DFT results

When the etch step F2(g) → F (on a further Si) + F (on a further Si and a further Si), with the surface's Si-Si parted (the first reaction of F2 near the Si-Si back bond of (*Si)SiF3; once the site has reacted with 2 F2) on Si(100)-(2×1) surface with every surface dimer terminated by one F per atom (1.18 nm² cell) is calculated with r2SCAN+rVV10 (remark: the saddle may be that of another motion), the F–F distance at the saddle point, bond broken by the reaction is 1.41 Å and the lower bound on the imaginary-mode wavenumber of the transition state is 59 1/cm. When the etch step F2(g) → F (on a further Si) + F (on its neighbour Si and a further Ge), with the surface's Si-Ge parted (the first reaction of F2 near the Si-Ge dimer bond of (*Ge)(*GeF)(*Si)SiF) on (100)-(2×1) Si0.5Ge0.5 with one F on each dimer atom (at a site where one Si atom starts bonded to F at 1.59, Si at 2.36, Ge at 2.39, Ge at 2.47 Å, 1.22 nm² cell) is calculated with r2SCAN+rVV10 (remark: one random arrangement of the alloy), the F–F distance at the saddle point, bond broken by the reaction is 1.45 Å and the lower bound on the imaginary-mode wavenumber of the transition state is 134 1/cm.